Simulation summary

1. lanthanum orthoantimonate (I4_1/a, #88): r²SCAN formation energy -2.6 eV per atom
2. ordered Cd0.8Zn0.2O (I4, #79): r²SCAN formation energy -1.3 eV per atom
3. D1a WNi4: PBEsol formation energy -0.1 eV per atom
4. Y2ScZrP4 (P2/m): HSE06 (remark: doubtful: it includes the strain energy of another functional's geometry) formation energy -1.7 eV per atom
5. C15 LaRh2: rVV10 formation energy -0.7 eV per atom
6. LaY2Cd3 (P-3m1): WC (remark: doubtful: it includes the strain energy of another functional's geometry) formation energy -0.3 eV per atom
7. MnHgS2 (P3m1): LDA formation energy -0.2 eV per atom
8. LaMoNAs (P4/nmm): HSE06 formation energy -0.7 eV per atom